DFT results

Cu on the Si site at the Σ11 (113)[1-10] symmetric tilt grain boundary in fluorite NiSi2, solute coverage of one atom per 0.72 nm² by GGA-PBEsol (remark: not checked against measurements; the solute relaxes over 1 Å off that site) → segregation energy at the most stable site, relative to a substitutional site in bulk NiSi2 (negative = favorable segregation) 0.18 eV
gaseous IrClBr2⁻, doublet, anion of: dibromochloroiridium by PBE0-D3(BJ)//ωB97X-D3(BJ) (remark: a ground state's spin is unsure) → electronic energy difference E(quartet) − E(doublet) 0.06 eV
amorphous In-Zn oxide (In:Zn = 1:1), O atom (bonded to 1 In and 3 Zn at 2.00 to 2.08 Å), defect-free, quenched sample 4 by LAK on r2SCAN geometries (remark: such values missed their lab check; a learned potential made the glass) → C_Q (e²qQ/h) of ¹⁷O 3.35 MHz
gas-phase reaction AlMe2(nPr) → AlHMe2 + propene by transition-state theory on CCSD(T)//PBE0-D3(BJ) (remark: not checked against measurements) → log10 k∞ (s⁻¹) at 200 °C -1.3, log10 k∞ (s⁻¹) at 300 °C 1.2, log10 k∞ (s⁻¹) at 400 °C 3.0
the gas-phase dissociative ionization e⁻ + RhF2 → RhF⁺ + F + 2 e⁻ by r2SCAN-D4//ωB97X-D3(BJ) (remark: not checked against measurements) → thermodynamic threshold energy at 0 K 13.62 eV
tetragonal SrTiO3(001) (clean, TiO2-terminated), etch step *Ti + *OH + HCl(g) → *Ti-Cl + H2O(g) (HCl turning OH into H2O, with its Cl going to Ti; once the site has reacted with 1 HCl), 1.21 nm² slab cell by transition-state theory on RPBE//r2SCAN+rVV10 (remark: not checked against measurements; a barrierless path may exist; the barrier may be largely the molecule's release from another site; the products lie above the transition state) → log10 of the rate of passing over the activation barrier in s⁻¹ per available site, gas reactant at 1 Torr, 600 °C 2.3, log10 of the unimolecular rate constant in s⁻¹ at 25 °C, adsorbed state to transition state 6.8, log10 of the unimolecular rate constant in s⁻¹ at 250 °C, adsorbed state to transition state 9.5, log10 of the unimolecular rate constant in s⁻¹ at 600 °C, adsorbed state to transition state 10.9
cobalt metal (Fm-3m, cubic), free-standing wire, 0.46 nm across and running along [110],, 4 atoms per unit cell by r2SCAN on rescaled PBEsol geometries (remark: this method missed its lab check on elements' work functions) → Φ 4.13 eV
YAl3N4 (Cm, monoclinic), yttrium-site phosphorus (P_Y), alloy with ordered site occupancies by r2SCAN with HSE06 band edges (remark: the host's gap may be too narrow) → ε(+2/0) − Ev 3.50 eV, Ec − ε(+2/0) 0.21 eV
amorphous In-Ga-Zn oxide (In:Ga:Zn = 1:3:6), Zn atom (neighbours O at 1.92, 2.03 and 2.06 Å; H at 1.70 Å; nearest metal Zn at 3.16 Å; 1.7 Å from the defect) at an O vacancy holding one H (charge 0; as H on metal; the missing O was bonded to 4 Zn; nearest metals Zn at 2.0 Å, Zn at 2.0 Å, Zn at 2.0 Å, Zn at 2.2 Å and Zn at 3.2 Å) by LAK on r2SCAN geometries (remark: not checked against measurements; a learned potential made the glass; it may ionize in a larger cell; the isotropic part lacks core polarization; this form is never the stable one in HSE06) → isotropic ⁶⁷Zn hyperfine coupling constant 28.7 MHz, smallest-magnitude principal value of the ⁶⁷Zn hyperfine tensor 26.5 MHz, principal ⁶⁷Zn HFCC (middle in magnitude) 26.7 MHz, largest-magnitude ⁶⁷Zn A-tensor principal component 32.8 MHz
hydroxylated (101) surface of α-cristobalite SiO2 with 4.9 single silanol groups nm⁻², etch step (*NH)3SiF + H(g) → (*NH)2SiF• + *NH2 (H• breaking the Si-N back bond, from the N side; NH in place of three of the site's O neighbours), 1.63 nm² slab cell by r2SCAN+rVV10 → zero-point energy contribution to the adsorption energy prior to reaction 0.05 eV, zero-point correction to ΔEr, infinitely separated reactants to product 0.28 eV
second transition state in the aqueous cleavage of the Nb-N bond of NbO(OH)2-NHNbO(OH)2 (a cluster model of the oxidised surface of a nitride of Nb) by HF with H3O⁺, 3 further explicit waters, etchant at 1 mol/L, its parts already together, a path on which the metal first binds the new group; at this point: Nb-N breaks by ωB97M-V/SMD//B3LYP-D4 → Wiberg index of the scissile Nb–N bond to the leaving group 0.04, IAO atomic charge at the Nb centre 1.92 e, q_IAO(leaving N) -0.91 e
gaseous Au(PH3), name: (phosphine)gold by binary-encounter-Bethe (BEB) theory on Hartree-Fock orbitals with an ωB97M-V threshold (remark: not checked against measurements; Hartree-Fock's electronic state may differ from DFT's) → total ionisation cross section σ_ion for 8 eV electrons 0.441 Å², total ionisation cross section σ_ion for 10 eV electrons 0.980 Å², total ionisation cross section σ_ion for 12 eV electrons 1.54 Å², total ionisation cross section σ_ion for 15 eV electrons 2.83 Å², total ionisation cross section σ_ion for 20 eV electrons 5.23 Å², total ionisation cross section σ_ion for 30 eV electrons 8.33 Å²
InGaZnO4 in the amorphous phase, H atom (neighbours Zn at 1.61 Å (which has 3 O), Ga at 1.90 Å (5 O); nearest O at 2.55 and 2.55 Å) at an O vacancy holding one H (charge -1; as H on metal; the missing O was bonded to 1 In, 1 Ga and 1 Zn; nearest metals In at 1.6 Å, Ga at 1.7 Å, Zn at 2.5 Å, Zn at 2.7 Å and Ga at 3.7 Å) by r²SCAN (remark: such values missed their lab check, which had only other elements; a learned potential made the glass; metals trap two of the electrons, and in HSE06 such forms are almost never as stable as charge +1) → NQCC C_Q for ²H 0.061 MHz, electric field gradient asymmetry parameter 0.32
wurtzite Al0.75Sc0.25N doped with Zr (18.8% of cation sites), charge-compensated by cation vacancies (6.25% of cation sites), no applied stress, one SQS realization with cell contents Al24Sc12Zr9N48 by r²SCAN (remark: the same calculation in r2SCAN+rVV10 missed its lab check) → electromechanical coupling coefficient k_t² 28.6 %
Cu atom dissolved interstitially in amorphous La2Si2O7, mean of per-cell minimum-energy sites by PBEsol on r2SCAN geometries (remark: not checked against measurements; a learned potential made the glass) → ε(+2/+1) − Ev 1.27 eV, ε(+1/-1) − Ev 3.17 eV
the gas-phase reaction [CuCl]2 → 2 CuCl by ωB97M-V//PBE0-D3(BJ) (remark: not checked against measurements) → ΔH_diss(298 K) 207.2 kJ mol⁻¹, Gibbs free energy of reaction at 298 K and 1 bar 166 kJ mol⁻¹, Gibbs free energy of reaction at 500 K and 1 bar 137 kJ mol⁻¹, Gibbs free energy of reaction at 700 K and 1 bar 109 kJ mol⁻¹